Computed values

## trigonal cobalt(II) antimonate (CoSb$_2$O$_6$) in No. 162, (10-11) surface, slab thickness = 9.4 Å
HSE06 results
remark: not the ground state
maximum site-projected spin moment: 2.770 μ_B

## γ-CuMoO4 in P-1, In substituting for Cu (site 2 of 3), 1 in 6
r2SCAN results
maximum site-projected spin moment: 0.619 μ_B